Task: estimate the r2SCAN result for Zr2FeNiSb2 [No. 160].
Answer: electrons per atom (filled shells, Sb 5s) 1.5, band centre from the valence band top (filled shells, Sb 5s) -10.14 eV, electrons per atom (filled shells, Sb 5p) 3.7 and band centre from the valence band top (filled shells, Sb 5p) -3.59 eV

Task: estimate the r2SCAN result for EuLuCuS3 [Cmcm].
Answer: electrons per atom (filled shells, Cu 3d) 9.7, band centre from the valence band top (filled shells, Cu 3d) -3.34 eV, electrons per atom (filled shells, S 3p) 4.7 and band centre from the valence band top (filled shells, S 3p) -4.44 eV

Q: What does r²SCAN+rVV10 give for C9H10EuN3O9 [P-1]?
A: The electrons per atom (filled shells, O 2p) is 4.8, the band centre from the valence band top (filled shells, O 2p) is -3.50 eV, the electrons per atom (filled shells, N 2p) is 3.3, the band centre from the valence band top (filled shells, N 2p) is -4.75 eV, the electrons per atom (filled shells, H 1s) is 0.5 and the band centre from the valence band top (filled shells, H 1s) is -6.34 eV.

Task: estimate the r2SCAN result for Zr3Fe4Si4 [Immm].
Answer: electrons per atom (filled shells, Zr 4d) 3.2, band centre from the Fermi level (filled shells, Zr 4d) -2.58 eV, electrons per atom (filled shells, Fe 3d) 6.8, band centre from the Fermi level (filled shells, Fe 3d) -2.55 eV, electrons per atom (filled shells, Si 3p) 3.1 and band centre from the Fermi level (filled shells, Si 3p) -3.61 eV

Task: estimate the r2SCAN result for MgIr5Ga4 [No. 123].
Answer: electrons per atom (filled shells, Ir 5d) 8.2, band centre from the Fermi level (filled shells, Ir 5d) -3.28 eV, electrons per atom (filled shells, Ga 4s) 1.0, band centre from the Fermi level (filled shells, Ga 4s) -8.50 eV, electrons per atom (filled shells, Ga 4p) 2.2 and band centre from the Fermi level (filled shells, Ga 4p) -5.29 eV

Task: estimate the r2SCAN result for GdMg3 [Fm-3m].
Answer: electrons per atom (filled shells, Gd 5d) 3.3, band centre from the Fermi level (filled shells, Gd 5d) -1.47 eV, electrons per atom (filled shells, Gd 4f) 7.0 and band centre from the Fermi level (filled shells, Gd 4f) -5.82 eV

Q: What does r²SCAN+U give for MnSb3(PO4)4 [No. 6]?
A: The electrons per atom (filled shells, P 3p) is 1.1, the band centre from the Fermi level (filled shells, P 3p) is -6.35 eV, the electrons per atom (filled shells, O 2p) is 5.0 and the band centre from the Fermi level (filled shells, O 2p) is -4.23 eV.

Q: What does r²SCAN+rVV10 give for BaHfCl6 [No. 15]?
A: The electrons per atom (filled shells, Ba 5p) is 6.0, the band centre from the valence band top (filled shells, Ba 5p) is -10.77 eV, the electrons per atom (filled shells, Hf 5d) is 2.4, the electrons per atom (filled shells, Cl 3p) is 5.5 and the band centre from the valence band top (filled shells, Cl 3p) is -1.47 eV.

Q: What does r²SCAN+rVV10 give for LaPaSe4 [No. 123]?
A: The electrons per atom (filled shells, La 5d) is 1.8, the electrons per atom (filled shells, La 4f) is 0.2, the band centre from the valence band top (filled shells, La 4f) is -1.70 eV, the electrons per atom (filled shells, Pa 6d) is 2.6, the electrons per atom (filled shells, Pa 5f) is 1.7 and the band centre from the valence band top (filled shells, Pa 5f) is -1.95 eV.

Task: estimate the r2SCAN result for Ba3YSn2O9 [No. 164].
Answer: electrons per atom (filled shells, Ba 5p) 5.9, band centre from the Fermi level (filled shells, Ba 5p) -10.52 eV, electrons per atom (filled shells, Y 4d) 1.4, band centre from the Fermi level (filled shells, Y 4d) -2.10 eV, electrons per atom (filled shells, Sn 5s) 0.6 and band centre from the Fermi level (filled shells, Sn 5s) -6.01 eV

Q: What does r2SCAN give for LuPt2Si [No. 62]?
A: The electrons per atom (filled shells, Si 3p) is 2.9 and the band centre from the Fermi level (filled shells, Si 3p) is -4.63 eV.

Q: What does r2SCAN give for Th4Sb3N4 [No. 38]?
A: The electrons per atom (filled shells, Sb 5p) is 3.5, the band centre from the Fermi level (filled shells, Sb 5p) is -2.19 eV, the electrons per atom (filled shells, N 2p) is 3.8 and the band centre from the Fermi level (filled shells, N 2p) is -2.66 eV.

Task: estimate the r2SCAN result for Nb2AlB6 [No. 191].
Answer: electrons per atom (filled shells, Nb 4d) 4.1, band centre from the Fermi level (filled shells, Nb 4d) -4.19 eV, electrons per atom (filled shells, Al 3p) 1.4, band centre from the Fermi level (filled shells, Al 3p) -8.79 eV, electrons per atom (filled shells, B 2p) 2.6 and band centre from the Fermi level (filled shells, B 2p) -5.96 eV

Task: estimate the r2SCAN result for Zr4Sb2AsP [No. 164].
Answer: electrons per atom (filled shells, Zr 4d) 3.2, band centre from the Fermi level (filled shells, Zr 4d) -2.72 eV, electrons per atom (filled shells, Sb 5s) 1.5, band centre from the Fermi level (filled shells, Sb 5s) -9.72 eV, electrons per atom (filled shells, Sb 5p) 3.7 and band centre from the Fermi level (filled shells, Sb 5p) -2.94 eV

Q: What does r2SCAN give for Mo2Fe3Ge [No. 166]?
A: The electrons per atom (filled shells, Ge 4p) is 3.1 and the band centre from the Fermi level (filled shells, Ge 4p) is -4.73 eV.

Task: estimate the r²SCAN+rVV10 result for PbCdOF2 [No. 63].
Answer: electrons per atom (filled shells, Pb 6s) 1.8, band centre from the valence band top (filled shells, Pb 6s) -5.28 eV, electrons per atom (filled shells, Pb 6p) 0.9, band centre from the valence band top (filled shells, Pb 6p) -3.00 eV, electrons per atom (filled shells, Cd 4d) 9.9 and band centre from the valence band top (filled shells, Cd 4d) -6.67 eV